Simulation summary

ZnCd5S4Se2 (Cm)
functional: HISS+SOC
theoretical VBM–CBM gap: 2.31 eV

Mn2Hg2CdO5 (R3m)
functional: PBEsol+DMFT
theoretical VBM–CBM gap: 0.30 eV

Ga4NP2As (Cm), +2.4% (001) biaxial strain, out-of-plane dimension fixed
functional: DFT-HSE06
theoretical VBM–CBM gap: 0.37 eV

Mg2IrCuN2 (Pmmm)
functional: DFT-HSE06
theoretical VBM–CBM gap: 0.00 eV

Li2ZnBr2Cl2 (Cmm2)
functional: SG4
theoretical VBM–CBM gap: 4.07 eV

TiPtCu2 (P4/mmm), on the lattice of HfPtCu2
functional: BLYP
theoretical VBM–CBM gap: 0.00 eV

GaBa (R-3m), -3% uniaxial strain parallel to [11-20]
functional: DFT-r2SCAN
theoretical VBM–CBM gap: 0.00 eV

TlHfS2Cl (P21/m)
functional: GW (G0W0 from HSE06)
theoretical VBM–CBM gap: 2.71 eV